Calculated properties

r2SCAN ΔSCF on r2SCAN+rVV10 geometries run on clean Mo(110), surface Mo atom (bonded to 10 Mo, and to 2 C of the adsorbate; 0.1 Å above the adsorbate-free surface's top heavy atom) beside intact adsorbed C2H4, coverage 0.89 per nm² (remark: at best metastable, as a reacted form is lower) finished: Fermi-referenced Mo 3d5/2 XPS binding energy calibrated to a single measured peak = 227.82 eV, molybdenum 3d5/2 core-electron binding energy shift (ΔCEBE) from the same level in the substrate = -0.07 eV, initial-state contribution to the Mo 3d5/2 core-level shift relative to the substrate peak = 0.02 eV, final-state relaxation term in BE(Mo 3d5/2) − BE(substrate Mo 3d5/2) = -0.09 eV